[TASK] oxygen vacancy near the Al2O3/Al0.25Ga0.75N(0001) interface, Al0.25Ga0.75N(000-1)/a-Al2O3, N face, interface 2, distance 1.1 Å into a-Al2O3 (remark: one site in one model; the glass itself may hold the carrier; the defect moves or rebonds away from this site; the same calculation in HSE06 missed its lab check): transition level above valence band of Al0.25Ga0.75N (0/-1) = 3.61 eV
[TASK] N vacancy near the interface of Si3N4 deposited on the polar faces of Al0.25Ga0.75N, interface 2, Al0.25Ga0.75N (000-1) (N face)/amorphous Si3N4, d = 5.3 Å into the Si3N4, site bonded to 3 Si atoms (remark: one site in one model; includes a wider rearrangement of the stack; not converged with the cell's size; the same calculation in HSE06 missed its lab check): transition level above valence band of Al0.25Ga0.75N (+3/+1) = 1.64 eV